Computed values

r2SCAN shifted to the HSE06 gap predicts that orthorhombic K<sub>2</sub>PtS<sub>2</sub> in Immm, orthorhombic has a theoretical onset above band gap of 0.89 eV, an onset of direct absorption at 10 per μm of 3.65 eV, a direct absorption at 589 nm of 0.00 per μm and an efficiency of an ideal solar cell 0.5 μm thick by direct absorption of 2.2 %.

r2SCAN+rVV10 shifted to the HSE06 gap predicts that BaS2 in I4/mcm has a theoretical onset above band gap of 0.54 eV, an onset of direct absorption at 10 per μm of 3.52 eV, a direct absorption at 589 nm of 0.00 per μm and an efficiency of an ideal solar cell 0.5 μm thick by direct absorption of 4.3 %.

r2SCAN+rVV10 shifted to the HSE06 gap predicts that rhombohedral CeInSe<sub>2</sub> in R-3m, rhombohedral has a theoretical onset above band gap of 0.27 eV, an onset of direct absorption at 10 per μm of 2.95 eV, a direct absorption at 589 nm of 1.2 per μm and an efficiency of an ideal solar cell 0.5 μm thick by direct absorption of 18.2 %.

r2SCAN+rVV10 shifted to the HSE06 gap predicts that monoclinic VS<sub>2</sub>Cl<sub>2</sub> in C2/m, monoclinic has a theoretical onset above band gap of 0.29 eV, an onset of direct absorption at 10 per μm of 3.64 eV, a direct absorption at 589 nm of 0.00 per μm and an efficiency of an ideal solar cell 0.5 μm thick by direct absorption of 6.8 %.

r2SCAN shifted to the HSE06 gap + SOC predicts that rhombohedral BiAuTe<sub>2</sub> in R-3m, rhombohedral has a theoretical onset above band gap of 0.26 eV, an onset of direct absorption at 10 per μm of 1.38 eV, a direct absorption at 589 nm of 45 per μm and an efficiency of an ideal solar cell 0.5 μm thick by direct absorption of 16.5 %.

r2SCAN+rVV10 shifted to the HSE06 gap predicts that SnP2S6 in R3 has a theoretical onset above band gap of 0.25 eV, an onset of direct absorption at 10 per μm of 3.11 eV, a direct absorption at 589 nm of 0.00 per μm and an efficiency of an ideal solar cell 0.5 μm thick by direct absorption of 12.5 %.

r2SCAN+rVV10 shifted to the HSE06 gap gives CaGdCuTeSe2 in Cmcm a theoretical onset above band gap of 0.77 eV, an onset of direct absorption at 10 per μm of 2.95 eV, a direct absorption at 589 nm of 0.57 per μm and an efficiency of an ideal solar cell 0.5 μm thick by direct absorption of 16.4 %.

r2SCAN+U shifted to the HSE06 gap gives monoclinic Bi<sub>2</sub>CoPdO<sub>6</sub> in P2<sub>1</sub>/c, monoclinic a theoretical onset above band gap of 0.12 eV, an onset of direct absorption at 10 per μm of 2.29 eV, a direct absorption at 589 nm of 2.3 per μm and an efficiency of an ideal solar cell 0.5 μm thick by direct absorption of 22.3 %.